| Formula | Symmetry | System | Functional | Remark | Result |
|---|---|---|---|---|---|
| cobalt nickel silicide CoNiSi2 | #31 | (100) surface plane, 7.9 Å thick film | PET-OMat-S (machine-learned potential) | - | E_surf 1.9 J/m^2 |
| GaAlNP | Pmm2 | - | DFT-LDA | doubtful | average DOS within approximately ±0.4 eV of the Fermi level 0.051 states/eV per atom |
| wurtzite aluminum arsenide | #186 | neutral V_As center, 36-atom cell, As-rich growth conditions | DFT (r2SCAN) | - | defect formation enthalpy ΔH_f 4.5 eV |
| chromium rhenium oxide CrReO4 | #215 | Bi_Cr center, substitution level 1/8 | DFT (r2SCAN) | - | highest spin moment of any atom 3.314 Bohr magnetons |